DFT results

cubic LaAlO3 (Pm-3m), at 2 GPa / r²SCAN (remark: doubtful: it includes the strain energy of another functional's geometry) / enthalpy relative to the Imma structure 1.330 meV/atom